First-principles data

When the reaction Mo(CO)6* → Mo(CO)5* + CO* on Mo(321) precovered with 10.8 H per nm² (1.67 nm² cell) is calculated with optB88-vdW//rev-vdW-DF2 (remark: the same calculation in rev-vdW-DF2 missed its lab check on clean surfaces' barriers; it may split as it lands; the saddle has no imaginary mode on a rigid slab), the activation energy from the adsorbed reactant is 0.05 eV.
We ran optB88-vdW//rev-vdW-DF2 on the reaction 1/2 [Cu(Me-amd)]2(g) + 7/6 [AlCl3]2(g) + 7/2 H2(g) → CuAl2(s) + 1/3 AlH2(Me-amd)(g) + 2/3 CH3CHNCH3(g) + 2/3 HCN(g) + 7 HCl(g) (Me-amd: N,N'-dimethylacetamidinate) (remark: this method missed its lab check, putting depositions too far uphill) and found that its electronic reaction energy ΔEr is 9.17 eV, its Gibbs reaction energy at 200 °C, all gases at 1 bar each is 6.28 eV, its Gibbs reaction energy at 300 °C, all gases at 1 bar each is 5.72 eV and its Gibbs reaction energy at 400 °C, all gases at 1 bar each is 5.17 eV.
When F-adsorbed Rh(111) (θ = 1.3 F/nm², initially adsorbate-free surface) (0.75 nm² cell) is calculated with r2SCAN+rVV10 (remark: its electronic state is in doubt; r2SCAN+rVV10's magnetism here may be an artefact; this method missed its lab check on level shifts), the surface work function is 5.47 eV and the modification-induced work function change, ΔΦ is 0.23 eV.
When a surface Hf atom (bonded to 5 O and F, and to F of the adsorbate; 3.3 Å below the adsorbate-free surface's top heavy atom) beside intact adsorbed SiF4 on amorphous HfO2 with 6.7 F per nm² (coverage 0.84 per nm²) is calculated with PBEsol ΔSCF on r2SCAN+rVV10 geometries (remark: its lab check passed, but had no case like this; one small patch, and a learned potential made the glass; the surface is metastable, as it has a lower form; a bond of the surface opens; less sure for a transition metal in a compound), the Hf 4f7/2 CLS relative to the substrate component is 0.60 eV.
When an O atom (bonded to 2 W at 2.03 to 2.45 Å and 2 Hf at 2.12 to 2.35 Å; 2.4 Å from the defect's centre; 1.7 Å into the orthorhombic Hf0.5Zr0.5O2 from the electrode's outer plane that the polarization points away from) at interstitial H (0.9 Å outside the electrode's outer plane that the polarization points away from) in a stack of orthorhombic Hf0.5Zr0.5O2 sandwiched between W(001) electrodes with 6.0 additional O atoms/nm² is calculated with PBEsol ΔSCF on r2SCAN geometries (remark: atoms' shifts narrowly missed their lab check; one small model of the interface; the stack has a lower, rebuilt form), the defect-induced shift in the O 1s binding energy of the same atom is -0.04 eV, the O 1s initial-state shift referenced to the same atom without the defect is -0.12 eV and the final-state (screening) contribution to the O 1s binding energy shift relative to the same atom in the defect-free structure is 0.08 eV.
When an N atom (bonded to 3 Si at 1.71 to 1.79 Å; 4.9 Å from the defect's centre; 0.2 Å into the amorphous Si3N4 from the interface) at interstitial H (charge -1; 0.8 Å into the Si from the interface) in a stack of Si3N4 film on the Si(001) substrate is calculated with HSE06 ΔSCF (remark: atoms' shifts narrowly missed their lab check; one small model of the interface), the N 1s binding energy shift relative to the average inside the defect-free amorphous Si3N4 is -0.72 eV.
We ran rev-vdW-DF2 on CH3NCH2* on Mo3Si(110) (Si-terminated) with 14.8 N per nm² pre-adsorbed (1.35 nm² cell) (remark: the surface itself rearranges; the layer rearranges into a lower form than its reference; the layer has a lower arrangement that the search missed; may include a further rebuilding of the surface) and found that its Bader net charge Q_ads is -1.28 e, its ΔΦ (after minus before adsorption) is -0.42 eV and its ω_max of the adsorbate (harmonic) is 3000 cm^-1.
When an O atom (bonded to 1 Ga and 3 Zn; 3.09 Å from the defect) at interstitial H (charge +1; as a hydroxyl; nearest metals Ga at 2.3 Å, Ga at 2.4 Å, Ga at 2.6 Å, Ga at 3.3 Å and Ga at 3.3 Å) in amorphous Ga-Zn-O with Ga:Zn = 2:1 is calculated with HSE06 on r2SCAN geometries (remark: such values missed their lab check; a learned potential made the glass), the ¹⁷O quadrupole coupling constant (C_Q) is -3.78 MHz.
When missing O atom near the interface of an Al2O3 film on Si(001) (2.8 Å into the amorphous Al2O3 from interface 1, the upper (001) face of Si against Al2O3, total charge 0, reaction: the O vacancy + H2 → 2 H on its cations) is calculated with RPBE + transition-state theory with a kT/h prefactor (remark: one path at one site in one model; not checked against measurements), the lg(kf/s⁻¹), ZPE-corrected, at 125 °C is 3.1, the lg(kf/s⁻¹), ZPE-corrected, at 400 °C is 7.3, the common logarithm of the zero-point-corrected back-reaction rate in s⁻¹ at 125 °C is -8.4 and the common logarithm of the zero-point-corrected back-reaction rate in s⁻¹ at 400 °C is 0.6.
We ran r2SCAN+rVV10 on a loss peak (mostly the O-H stretch of hydrogen-bonded OH bonded to Ge; the lower in wavenumber of 2 such) in the infrared difference spectrum (after less before, reacting groups only, field normal to the surface, 20 cm-1 line width) of the step Ge-O-H* + HfCl4 → Ge-O-HfCl3* + HCl (earlier: GeCl4 binds at O-H and loses Cl as HCl, then H2O replaces the grafted group's Cl with OH, releasing HCl (three times)) on (101) surface of α-cristobalite SiO2 with 4.9 Q³ silanols/nm² (1.6 nm² cell) (remark: such values missed their lab check in r2SCAN+rVV10; the product may have lower forms) and found that its ν̃_harm is 3361 cm^-1.
When Ni_i in rock salt PbS is calculated with hybrid DFT (HSE06) (remark: a lower state may be missing; a further charge may be stable; a charge may not be stable; this method missed its lab check), the highest stable charge q is 2 e.
We ran ωB97M-V//r2SCAN+rVV10 on the reaction N-H* + Co(iPr-amd)2 → N-Co(iPr-amd)* + HiPr-amd (first ligand exchange; iPr-amd = N,N'-diisopropylacetamidinato) on β-Si3N4(0001) terminated with 6.0 NH2 and 6.0 NH groups per nm² (1.50 nm² cell) (remark: not checked against measurements) and found that its product desorption energy is 1.12 eV.
When N_Ga in GaN (charge -2, spin 1, about C1 symmetry, nucleus: N with 1 N at 1.27 Å and 2 Ga at 1.91 to 1.92 Å, 1.27 Å from the atom with the most spin) is calculated with hybrid DFT (HSE06) (remark: the state is in doubt; the ground state is unsure), the p-projected spin magnetization within the atom's PAW sphere is 0.352 electrons.
We ran ωB97M-V/SMD//B3LYP-D4 on the aqueous cleavage of the Si-Si bond of Si(OH)F-Si on an edge of a ten-atom cage cut from silicon and capped with H, as on a (100) face (a cluster model of silicon) by F⁻ with NH4⁺ (3 further explicit waters, etchant at 1 mol/L, its parts already together, associative path) (remark: this method missed its lab check) and found that its ΔE_elec of the reactant complex vs. separated reactants is -48.8 kJ/mol, its electronic energy of the Si–F bond-forming first transition state with respect to the separated reactants is -55.5 kJ/mol, its electronic energy of the first intermediate (adduct) relative to the separated reactants is -75.7 kJ/mol, its electronic energy of TS2 (Si–Si bond cleavage) relative to separated reactants is -41.0 kJ/mol, its electronic energy of IM2 (bond cleaved, new group attached to the centre) with respect to the isolated reactants is -42.8 kJ/mol and its ΔEel of the H-transfer transition state TS3 vs. separated reactants is -31.4 kJ/mol.
We ran ωB97M-V/SMD//B3LYP-D4 on hydrolytic cleavage of the hafnium–oxygen bond of the HfO2 model compound Hf(OH)3-OHf(OH)3 by H3O⁺ in aqueous acid (2 further explicit waters, etchant at 1 mol/L, hydrolysis) (remark: this method missed its lab check; the metal has fewer neighbors than in many solids, so may react far more easily than its film; the metal may hold too few waters; ωB97M-V's barriers on metals are below measured ones; forms with a further bridge, which can be much lower, were left out) and found that its free energy of activation ΔG_act (25 °C, max. rise from reactants or any prior minimum) is 54.7 kJ/mol and its decadic logarithm of the Eyring–Polanyi rate per bond in s⁻¹ at 25 °C with etchant at 1 mol dm⁻³ is 3.2.
When the (Si_Hf–V_O) defect complex in ordered Hf0.5Zr0.5O2 (Pc, No. 7) (polar orthorhombic phase, Hf and Zr in alternate (001) planes, charge +1, spin 1/2, on the O site with 2 Hf and 2 Zr at a mean 2.19 Å, about C1 symmetry, nucleus: O with 2 Zr at 2.03 to 2.18 Å and 1 Hf at 2.09 Å, 3.5 Å from the atom with the most spin) is calculated with PBEsol on HSE06 geometries (remark: this charge is never the stable one), the ¹⁷O Fermi contact term is -4.25 MHz, the ¹⁷O anisotropic HFCC A_aniso (A∥ = A_iso + 2A_aniso) is -2.51 MHz, the CQ(¹⁷O) is 1.57 MHz and the net unpaired spin inside the atomic Voronoi polyhedron is 0.031 electrons.
When the elementary reaction cyclo[CH2CH2CH2CH2CH2CH2]_ads → cyclo[CH2CH2CH2CH2CH2CH]_ads + H_ads over Si/Ti-terminated C54-type TiSi2(131) (axis setting a < b < c) is calculated with harmonic transition-state theory on optB88-vdW//rev-vdW-DF2 (remark: the same calculation in rev-vdW-DF2 missed its lab check on barriers), the log10 k_fwd (s⁻¹) at 200 °C is 4.0, the log10 k_fwd (s⁻¹) at 300 °C is 5.5, the log10 k_fwd (s⁻¹) at 400 °C is 6.5, the log10 of the reverse reaction rate per site in s⁻¹ at unit coverages and 300 °C is 7.7 and the base-10 logarithm of the reactive sticking coefficient at 300 °C is -2.9.
When a C atom (bonded to 2 H and 2 C) of intact adsorbed (3-dimethylaminopropyl)dimethylindium on amorphous InGaZnO4 with 6.9 OH per nm² (coverage 0.86 per nm²) is calculated with PBEsol ΔSCF on r2SCAN+rVV10 geometries (remark: its lab check passed, but had no case like this; one small patch, and a learned potential made the glass; the surface is metastable, as it has a lower form; partly dissociated, with a bond stretched by over 18%; a bond of the surface opens), the C 1s core ionization energy (relative to the vacuum level of the surface with no adsorbate, calibrated using one experimental peak) is 289.54 eV.
We ran DFT (PBEsol) on a 4-atom iridium cluster supported on fluorinated α-Al2O3(0001) at a bridging fluorine coverage of 15.3 nm⁻² (lowest form found, unreacted with the surface) (remark: the same calculation in r2SCAN+rVV10 missed its lab check) and found that its average adatom–adatom binding energy per atom of the cluster, isolated-adatom reference (positive = attractive) is 4.08 eV, its adatom detachment energy (one atom, final state an isolated adatom) is 6.15 eV, its energy per atom relative to the bulk metal is 4.25 eV, its per-atom atomisation energy of the adsorbed cluster into gas-phase atoms, leaving the clean slab is 4.13 eV and its ΔE of fission into supported clusters of size 2 and 2 is 5.34 eV.
We ran DFT (r2SCAN) on an In atom (bonded to 5 O; 3.81 Å from the defect) at an O vacancy with one H 2.3 Å away (charge -1; as H on metal; the missing O was bonded to 1 In and 2 Zn; the metals nearest to the vacant site are Zn at 1.5 Å, Zn at 1.6 Å, In at 1.8 Å, In at 3.0 Å and In at 3.7 Å) in amorphous In-Zn-O with In:Zn = 5:1 (remark: not checked against measurements; a learned potential made the glass; it may ionize in a larger cell; metals trap two of the electrons, and in HSE06 such forms are almost never as stable as charge +1; without the cell's charged background, about 0.2 eV higher per unit of positive charge; with the core hole its sign may differ) and found that its initial-state contribution to the In 1s binding energy shift from the average over In atoms in the defect-free film is 0.08 eV and its ΔEB(In 1s, initial state) with respect to the same site in the defect-free cell is 0.06 eV.
We ran DFT (r2SCAN) on an O atom (bonded to 1 In and 3 Zn; 3.56 Å from the defect) at an O vacancy (charge +2; the missing O was bonded to 4 Zn; nearest metals Zn at 2.2 Å, Zn at 2.4 Å, Zn at 2.5 Å, Zn at 2.8 Å and Zn at 3.5 Å) in amorphous In-Zn-O with In:Zn = 1:3 (remark: such values missed their lab check; a learned potential made the glass) and found that its ¹⁷O quadrupole coupling constant (C_Q) is -1.45 MHz and its quadrupole asymmetry parameter η is 0.87.
We ran optB88-vdW//rev-vdW-DF2 on an adlayer of CoCp on Co/Si-terminated CoSi2(110) (1.62 nm² cell) (remark: not checked against measurements; a forced packing, past saturation) and found that its average formation energy per adsorbate at a coverage of 4.9 nm⁻², relative to bulk Co and gas-phase CH4 and H2 is 5.66 eV.
We ran DD-PBE0 on HSE06 geometries on the (Cl_O–La_Zr) defect complex in monoclinic ZrO2 (P21/c, No. 14) (charge -1, spin 1/2, on the O site with 3 Zr at a mean 2.09 Å, about C1 symmetry, nucleus: Zr with 7 O at 2.05 to 2.28 Å, 5.57 Å from the atom with the most spin) (remark: not checked against measurements) and found that its e²qQ/h (⁹¹Zr) is -25.8 MHz.
We ran r2SCAN molecular dynamics on one impact of a neutral 25 eV Ar atom on bare (100)-oriented TiN surface (incident along the normal, aimed at a point 0.1 Å from the middle of the widest gap between the top atoms, on a line that passes 1.40 Å from N at the top and 1.58 Å from N at the top, slab at 0 K, depths below the host's highest atom, negative above it) (remark: one trajectory, not a mean) and found that its kinetic energy of the projectile at t = 37.1 fs is 1.68 eV, its kinetic energy of the projectile at t = 78.8 fs is 1.18 eV, its kinetic energy of the projectile at t = 101.3 fs is 2.37 eV, its kinetic energy of the projectile at t = 118.1 fs is 3.13 eV, its kinetic energy of the projectile at t = 149.3 fs is 4.00 eV and its kinetic energy of the projectile at t = 163.5 fs is 4.00 eV.